Calculated properties

According to r²SCAN+rVV10, the 119Sn Mössbauer spectrum of Sn2Ca3S7 (P63) has an average Mössbauer isomer shift (IS) referenced to CaSnO3 or SnO2 of 1.16 mm/s. According to r²SCAN+rVV10, the 119Sn Mössbauer spectrum of PbSn3S6 (P21/m) has an average Mössbauer isomer shift (IS) referenced to CaSnO3 or SnO2 of 1.95 mm/s. According to r2SCAN, the 119Sn Mössbauer spectrum of Sn12YSr3 (P4/mmm) has an average Mössbauer isomer shift (IS) referenced to CaSnO3 or SnO2 of 2.57 mm/s. At the r2SCAN level, the 119Sn Mössbauer spectrum of Sn2AuPtSr (P4/nmm) shows an average Mössbauer isomer shift (IS) referenced to CaSnO3 or SnO2 of 1.78 mm/s. According to r2SCAN, the 119Sn Mössbauer spectrum of Sn4GaAg3Sr2 (P-4m2) has an average Mössbauer isomer shift (IS) referenced to CaSnO3 or SnO2 of 2.03 mm/s. According to r²SCAN+rVV10, the 119Sn Mössbauer spectrum of BiSn2SrBa (Imm2) has an average Mössbauer isomer shift (IS) referenced to CaSnO3 or SnO2 of 2.17 mm/s. According to r2SCAN, the 119Sn Mössbauer spectrum of Sn3Cu2La3 (Cmcm) has an average Mössbauer isomer shift (IS) referenced to CaSnO3 or SnO2 of 1.85 mm/s. According to r2SCAN, the 119Sn Mössbauer spectrum of Sr2RhZn3Sn4 (P-4m2) has an average Mössbauer isomer shift (IS) referenced to CaSnO3 or SnO2 of 2.00 mm/s. According to r2SCAN, the 119Sn Mössbauer spectrum of Sn2IrSr2 (C2/m) has an average Mössbauer isomer shift (IS) referenced to CaSnO3 or SnO2 of 1.90 mm/s. At the r²SCAN+rVV10 level, the 119Sn Mössbauer spectrum of Sn3Rb6Cl14 (P3) shows an average Mössbauer isomer shift (IS) referenced to CaSnO3 or SnO2 of 2.80 mm/s. According to r2SCAN, the 119Sn Mössbauer spectrum of TbFe6Sn6 (Cmcm) has an average Mössbauer isomer shift (IS) referenced to CaSnO3 or SnO2 of 1.77 mm/s. At the r2SCAN level, the 119Sn Mössbauer spectrum of Sn4Au2Co (C2/m) shows an average Mössbauer isomer shift (IS) referenced to CaSnO3 or SnO2 of 2.16 mm/s.